Computed values

[PBEsol on r2SCAN geometries] pristine Al(110) after an uptake of 1.1 Br atoms nm⁻², recoil ejection of Br from the surface, kick along the outward normal to the Br atom, which has 1 Br-Al bond to the surface and is outermost, 0.90 nm² cell at 0 K (remark: the same calculation in r2SCAN missed its lab check on differences between elements' cohesive energies): frozen-atom removal energy (to take neutral Br far away with every atom frozen) = 3.45 eV
[HSE06 on r2SCAN geometries] fluorinated monoclinic ZrO2(001), with 7.5 bridging F per nm², recoil ejection of ZrF from the surface, kick along the outward normal to the group ZrF as a whole with ligands that it shared with its neighbours, which has 4 Zr-O, 1 Zr-F and 1 F-Zr bonds to the surface and whose Zr lies 1.14 Å below the highest atom, 1.07 nm² cell at 0 K (remark: not checked against measurements): frozen-atom removal energy (to take neutral ZrF far away with every atom frozen) = 19.95 eV
[PBEsol on r2SCAN geometries] Br-modified (100) Si (2×1 reconstruction, starting termination of one H per dimer atom, 0.8 Br-for-H substitutions per nm²), recoil ejection of SiBr from the surface, kick along the outward normal to the group SiBr as a whole, which has 3 Si-Si bonds to the surface and whose Si lies 2.08 Å below the highest atom, 1.18 nm² cell at 0 K (remark: the same calculation in r2SCAN missed its lab check on differences between elements' cohesive energies): frozen-atom removal energy (to take neutral SiBr far away with every atom frozen) = 6.42 eV
[r2SCAN] amorphous HfO2 with 6.7 OH per nm², recoil ejection of Hf(OH) from the surface, kick along the outward normal to the group Hf(OH) as a whole, which has 5 Hf-O bonds to the surface and whose Hf lies 3.64 Å below the highest atom, 1.19 nm² cell at 0 K (remark: not checked against measurements; a learned potential made the glass): frozen-atom removal energy (to take neutral Hf(OH) far away with every atom frozen) = 19.89 eV
[RPBE on r2SCAN geometries] fluorinated α-Al2O3(0001), with 15.3 bridging F per nm², then modified (O replaced by 2 F: 0.7 per nm²), recoil ejection of AlF from the surface, kick along the outward normal to the group AlF as a whole with ligands that it shared with its neighbours, which has 2 Al-O, 3 Al-F and 1 F-Al bonds to the surface and whose Al lies 3.50 Å below the highest atom, 1.37 nm² cell at 0 K (remark: not checked against measurements): frozen-atom removal energy (to take neutral AlF far away with every atom frozen) = 11.92 eV
[r2SCAN] initially clean asymmetric-dimer Ge(100)-p(2×2) with F added to a coverage of 15.6 × 10¹⁴ atoms/cm², recoil ejection of GeF3 from the surface, kick along the outward normal to the group GeF3 as a whole, which has 1 Ge-Ge bond to the surface and whose Ge lies 1.12 Å below the highest atom, 1.28 nm² cell at 0 K (remark: this method missed its lab check on differences between elements' cohesive energies): frozen-atom removal energy (to take neutral GeF3 far away with every atom frozen) = 2.85 eV
[PBEsol on r2SCAN geometries] amorphous InGaZnO₄ with 2 F substituted for each O at 7.7 per nm², from the bare surface, recoil ejection of In from the surface, kick along the outward normal to the In atom, which has 2 In-O and 4 In-F bonds to the surface and lies 1.78 Å below the highest atom, 1.16 nm² cell at 0 K (remark: not checked against measurements; a learned potential made the glass): frozen-atom removal energy (to take neutral In far away with every atom frozen) = 13.61 eV
[r2SCAN] Si₀.₅Ge₀.₅(100)-(2×1) with one H on each dimer atom, then H replaced by Cl at 0.8 per nm², recoil ejection of Cl from the surface, kick along the outward normal to the Cl atom, which has 1 Cl-Si bond to the surface and is outermost, 1.22 nm² cell at 0 K (remark: not checked against measurements): frozen-atom removal energy (to take neutral Cl far away with every atom frozen) = 4.16 eV
[PBEsol on r2SCAN geometries] pristine W(110) after an uptake of 14.2 O atoms nm⁻², recoil ejection of O from the surface, kick along the outward normal to the O atom, which has 3 O-W bonds to the surface and is outermost, 0.85 nm² cell at 0 K (remark: the same calculation in r2SCAN missed its lab check on differences between elements' cohesive energies): frozen-atom removal energy (to take neutral O far away with every atom frozen) = 7.36 eV